Simulation summary

## V2Cr3 in I4/mmm, tetragonal, biaxial ε∥ = +1%, (110) plane
PBEsol results
D(E) averaged from about 0.2 eV below to about 0.2 eV above EF: 0.648 states/eV per atom
strain energy: 2.638 meV per atom
average in-plane stress (tensile positive): 3.411 GPa

## AuGaSTe in Cc
MACE-MPA-0+D3(BJ) (machine-learned potential) results
remark: without LO-TO splitting
highest-frequency Γ mode without LO–TO splitting: 351 cm^-1

## NiCr2SnO6 in R3, rhombohedral
MACE-MPA-0 (machine-learned potential) results
remark: without LO-TO splitting
highest-frequency Γ mode without LO–TO splitting: 679 cm^-1

## Cd3Se2Te in P3m1, trigonal, biaxial ε∥ = +1.5%, (0001) plane
bond-order (force field) results
lowest zone-center optical phonon frequency (negative if imaginary): 27.67 cm^-1